quartz (SiO₂) (#154), substitutional Zr on the Si site paired with substitutional C on the Si site (Zr_Si–C_Si), charge +1, spin 1/2, about C1 symmetry, nucleus: O with 1 Si at 1.68 Å, with the most spin by DD-PBE0 on HSE06 geometries -> ¹⁷O isotropic hyperfine coupling constant -53.9 MHz, electron–nuclear dipolar coupling constant T for ¹⁷O (A∥ = A_iso + 2T) -137 MHz, nuclear quadrupole coupling constant of ¹⁷O -15.9 MHz, Voronoi atomic spin population ρ 0.939 electrons
(La, P) co-doped monoclinic Hf₀.₅Zr₀.₅O₂ (P21/c) with 3.12% La and 3.12% P on the cation sites, no applied stress, one SQS realization with cell contents Hf₁₅Zr₁₅LaPO₆₄ by r2SCAN+rVV10 (remark: not checked against measurements) -> average ion-clamped dielectric constant ε_∞ 4.65